optB88-vdW run on PtCd2Zn in P4/mmm, No. 123, -2% [001] uniaxial strain (remark: doubtful) finished: total energy per atom referenced to zero strain = 3.335 meV per atom
MACE-MPA-0 (machine-learned potential) run on α′-gallium(III) sulfide in Cc, No. 9, [100], [010] shear strain component = +2.25% finished: total energy per atom referenced to zero strain = 0.770 meV per atom, stress in shear = 0.476 GPa
r2SCAN meta-GGA run on Zn2GaIn3O8 in R-3m, No. 166, (0001) in-plane biaxial strain of +2.4%, no out-of-plane cell relaxation finished: total energy per atom referenced to zero strain = 15.14 meV per atom, mean biaxial stress (tension positive) = 8.021 GPa
SevenNet-l3i5 (machine-learned potential) run on ZnGaAlO4 in Imma, No. 74, (001) biaxial strain, ε = +1.2% finished: total energy per atom referenced to zero strain = 1.993 meV per atom, mean biaxial stress (tension positive) = 2.566 GPa